Computed values

ordered Hg0.5Zn0.5Se (P-4m2, no. 115) by rev-vdW-DF2 -> total energy with respect to the P-3m1 structure -131.3 meV atom⁻¹
cubic BaZrO3 (Pm-3m, no. 221), +0.8% uniaxial deformation along [111] by PET-OMAD-S (machine-learned potential) -> strain energy 0.598 meV atom⁻¹, uniaxial tensile stress (negative in compression) 1.633 GPa
Hg6S5Se (P-3m1) by MACE-MPA-0 (machine-learned potential) -> volume per atom 22.3 Å³/atom
GaAl5As6 (Cm), +2% uniaxial strain along [100] by HSE06@PBE -> theoretical energy band gap 1.70 eV
Sc3NSe3 (P-62m), +1.5% uniaxial strain along [11-20] by LDA -> near-Fermi-level density of states (DOS, window half-width ≈ 0.2 eV) 0.073 states/eV per atom
HfTi2VO8 (Pm), +1.6% uniaxial strain along [100] by PBEsol -> magnetic moment 0.08 Bohr magnetons per atom
SrNi2As2 (P4/nmm, no. 129) by WC (remark: doubtful: it includes the strain energy of another functional's geometry) -> formation energy -0.68 eV per atom
ordered GaP0.4As0.6 (Imm2, no. 44), +1% uniaxial deformation along [010] by PET-OMAD-S (machine-learned potential) -> volume per atom 21.7 Å³/atom